First-principles data

orthorhombic Cd2STe(100) surface in Pmn21, 10.9 Å thick film; BLYP+D3 (remark: doubtful: it includes the strain energy of another functional's geometry); γ_surf: 0.49 J/m^2
cubic RuCa2H6(111) surface in Fm-3m, 8.2 Å thick film; MACE-MPA-0 (machine-learned potential); γ_surf: 0.58 J/m^2